Simulation summary

CaNb2O4 (Pnma); HSE06; calculated band gap: 0.29 eV